Simulation summary

- gaseous GeClI3, name: chlorotriiodogermane: CCSD(T)//ωB97X-D3(BJ) IP_vert 9.58 eV
- gaseous SnBrI, name: bromoiodotin: CCSD(T)//ωB97X-D3(BJ) (remark: not checked against measurements) IP_vert 9.21 eV, adiabatic ionization energy 9.08 eV, adiabatic electron affinity (AEA) 1.82 eV
- gaseous BF2(NH3), name: amminedifluoroboron: ωB97M-V//ωB97X-D3(BJ) (remark: not checked against measurements) IP_vert 6.90 eV, electron affinity (adiabatic, anion in loosely held pieces) 0.79 eV, VDE of the anion (dissociated into weakly bound fragments) 2.03 eV
- gaseous Bi(OMe)3, name: trimethoxobismuth: B2GP-PLYP-D3(BJ)//ωB97X-D3(BJ) (remark: not checked against measurements) IP_vert 9.84 eV, adiabatic ionization energy 8.89 eV, adiabatic electron affinity (AEA) 0.67 eV, vertical detachment energy (VDE) of the anion 2.25 eV